Simulation summary

interstitial F at the Σ3 (112)[1-10] symmetric tilt grain boundary in L12 Al3Sc, 1.22 solute atoms per nm²
functional: DFT (r2SCAN)
shortest F-Al distance: 1.88 Å
shortest F-Sc distance: 2.20 Å
Bader charge of the F solute: -1.05 e
expansion normal to the boundary, relative to the clean one: 0.13 Å